Computed values

Calculations on an isolated Ta adatom on clean, distorted cubic TaN(100) (before reaction with the surface) with r2SCAN+rVV10 (remark: this method missed its lab check; rests on an intact structure that is metastable against reacting with the surface; the slab's magnetism may be an artefact; a soft, vacancy-free slab, unlike the real crystal) yield a binding energy relative to the free atom (positive = bound) of 5.09 eV.